Calculated properties

compound, system, method, remark, fluorine–silicon bond distance to the surface [Å], z − z(top heavy atom of the adsorbate-free surface) [Å]
"Si0.5Ge0.5(100) with Si–OH and Ge–H on every dimer, alternating sides along the dimer row", "F atom (bonded to Si of the surface) of reacted XeF2 (split into Xe (with no bond to the surface), F (on Ge) and F (on Si)), coverage 0.82 per nm²", r²SCAN+rVV10, one random arrangement of the alloy; other products may be lower, 1.61, -0.5